DFT results

## TaInPI, isolated sheet
HSE03 results
remark: doubtful: this k-mesh is coarse for a metal
E_vac − EF: 3.44 eV

## ordered ZrPCl₀.₅Br₀.₅, isolated sheet, -1% biaxial strain in its plane
optB88-vdW results
remark: doubtful
E_vac − EF: 4.20 eV

## ZrTe2, sheet, +1% uniaxial strain along a shortest lattice vector, other dimensions held
MS2 results
E_vac − EF: 5.01 eV

## NiO, isolated sheet, +1% biaxial strain in its plane
PW91 results
E_vac − EF: 5.05 eV

## NbS2, sheet
DFT-PBEsol results
E_vac − EF: 6.12 eV

## ZnFePBr, sheet
DFT-PBE results
remark: not the ground state; doubtful
E_vac − EF: 5.37 eV

## MoTe₂, isolated sheet, +0.75% uniaxial strain in its plane, at right angles to a shortest lattice vector
DFT (LDA) results
E_vac − EF: 4.70 eV

## Ti3S2Se4, sheet
DFT-PBEsol results
E_vac − EF: 5.41 eV

## AsNbS₄, isolated sheet
DFT (r2SCAN) results
remark: doubtful
E_vac − EF: 5.87 eV

## Sb2OSe2, sheet
DFT (r2SCAN) results
E_vac − EF: 4.46 eV

## ordered Zr₀.₅Ti₀.₅SSe, isolated sheet, +1% uniaxial strain in its plane, at right angles to a shortest lattice vector
PBE+rVV10L results
E_vac − EF: 5.47 eV

## LaBr₂, isolated sheet, +4% biaxial strain in its plane
DFT-PBE results
E_vac − EF: 3.88 eV